With r2SCAN meta-GGA, we obtain for Cu12Zn3Ge [No. 123] an elastic constant (C11) of 186 GPa, an elastic constant (C12) of 124 GPa, an elastic constant (C13) of 134 GPa, an elastic constant (C33) of 177 GPa, an elastic constant (C44) of 83.2 GPa and an elastic constant (C66) of 75.9 GPa.
Calculations on diphosphorus tetrabromide [No. 2] with r2SCAN+rVV10 yield a formation energy of -0.3 eV per atom.
With r2SCAN+rVV10, we obtain for K2USnSe4 [No. 10] a volume of 30 Å³ per atom.
Calculations on CsBe2NpCl8 [No. 148] with r2SCAN+rVV10 shifted to the HSE06 gap yield a refractive index at 589 nm (across c) of 1.72 and a refractive index at 589 nm (along c) of 1.74.
With r2SCAN+rVV10, we obtain for La3AgGeTe7 [P63] an energy above hull of 4 meV/atom, a cohesive energy of 4.36 eV/atom, a density of 6.50 g/cm³ and a formation energy with spin-orbit coupling of -1.237 eV/atom.
With r2SCAN meta-GGA, we obtain for RbScO2 [No. 166] a quadrupole coupling size (Sc) of 18.3 MHz, a highest NQR line (Sc) of 3.91 MHz, a field gradient Vzz (O) of -0.32 ×10²¹ V/m², a field gradient's asymmetry (O) of 0.00, a quadrupole coupling size (O) of 0.197 MHz and a highest NQR line (O) of 0.059 MHz.
With HSE06 hybrid DFT, we obtain for Cs3MoF6 [No. 225] a theoretical least direct gap of 3.74 eV.
Calculations on TiPd8Sb2 [No. 71] with r2SCAN meta-GGA yield an electrons per atom (filled shells, Sb 5p) of 3.3 and a band centre from the Fermi level (filled shells, Sb 5p) of -4.58 eV.
With r2SCAN meta-GGA, we obtain for YScCu4 [No. 71] a unscreened plasma energy of free electrons of 5.06 eV, a least unscreened plasma energy over polarisations of 4.01 eV, a lowest plasmon of 12.39 eV, a plasmonic quality −ε1/ε2 at 633 nm of 1.5, a sunlight absorbed by an opaque piece of 30 % and a daylight through a 10 nm film of 49 %.
With r2SCAN meta-GGA, we obtain for Na4WO2N2 [No. 2] a hole mass (at 5° from [1−10]) of 2.6 m_e, a hole mass (at 17° from [110]) of 17 m_e and a hole mass (at 13° from c) of 41 m_e.
With r2SCAN+rVV10, we obtain for Ba3Pd4Bi4 [Pmmm] a formation energy of -0.8 eV per atom.
With r2SCAN meta-GGA, we obtain for Y2Au2GeSi [No. 156] a theoretical band gap of 0.0 eV.